Compound  Case  Functional  Average distance between the defect B atom and 3 neighboring O atoms [Å]  Average distance between the defect F atom and 3 neighboring Mg atoms [Å]
MgO  B_{Mg}–F_{O} center, charge state +2, Cs symmetry  PBEsol at r2SCAN's lattice  1.411  2.115